Ta7Sb (Im-3m) / r²SCAN / net magnetization 0.00 μB/atom
In4SbP3 (P-43m) / r2SCAN+rVV10 / net magnetization 0.00 μB/atom
BaCa2FH5 (P4/nmm) / r²SCAN / net magnetization 0.00 μB/atom
GeIn2MgN4 (I-42m) / r²SCAN / net magnetization 0.00 μB/atom
HfTi3O8 (Cm) / r2SCAN+rVV10 / net magnetization 0.00 μB/atom
CO32Sc7V7Zr (Fmm2) / HSE06 / net magnetization 0.00 μB/atom
B10Nd9Pt26 (I4/mmm) / r²SCAN (remark: 4f moments left out) / net magnetization 0.00 μB/atom
CaLa2O2 (I4/mmm) / PBEsol (remark: the magnetic order is undecided) / net magnetization 0.00 μB/atom
C2Cr3 (Pnma) / r²SCAN / net magnetization 0.00 μB/atom
LiRhZn2 (Fm-3m) / r²SCAN / net magnetization 0.00 μB/atom
HfTi2Al2N2 (P-3m1) / r²SCAN / net magnetization 0.00 μB/atom
NdO4Pa (I41/amd) / r²SCAN (remark: 4f moments left out) / net magnetization 0.00 μB/atom
H5Mo2N8O2Re3 (P3m1) / r2SCAN+rVV10 / net magnetization 0.00 μB/atom
Au7Cu11Si2 (P4/mmm) / r²SCAN / net magnetization 0.00 μB/atom
Ga3HfS2Se3 (P3m1) / r²SCAN / net magnetization 0.00 μB/atom
Ni7Ga2O10 (P-1) / HSE06 / net magnetization 0.11 μB/atom
CScZr (P4/nmm) / r²SCAN (remark: the magnetic order is undecided) / net magnetization 0.19 μB/atom
CaV2O4 (I41/amd) / HSE06 / net magnetization 0.00 μB/atom
Hf8Al2Bi2N5 (P-3m1) / r²SCAN / net magnetization 0.00 μB/atom
Bi4Pt3Rh3Sn2 (C2/m) / r2SCAN+rVV10 / net magnetization 0.00 μB/atom
Ta7Nb2Ga4C6 (P2/m) / PBEsol / net magnetization 0.00 μB/atom
GeTi (Fm-3m) / r²SCAN / net magnetization 0.00 μB/atom
ordered K0.75Na0.25CuSe (P-3m1) / optB86b-vdW / net magnetization 0.00 μB/atom
ordered CdSiAs0.5P1.5 (C2) / r²SCAN / net magnetization 0.00 μB/atom
Ag3V4S8 (Cm) / r²SCAN / net magnetization 0.47 μB/atom
Al7Cu24Sb (Amm2) / r²SCAN / net magnetization 0.00 μB/atom
Cs4CuLi3S2Se2 (P-4m2) / rev-vdW-DF2 / net magnetization 0.00 μB/atom
Br9Cu2H4Li2Mg2P (P1) / r²SCAN / net magnetization 0.00 μB/atom
FeB3 (P63/mmc) / r²SCAN / net magnetization 0.52 μB/atom
N2NaNb (P2/c) / r²SCAN / net magnetization 0.00 μB/atom
As3In2S6Zr6 (P63/m) / r²SCAN / net magnetization 0.00 μB/atom
Co2CuO3 (Immm) / r²SCAN / net magnetization 0.00 μB/atom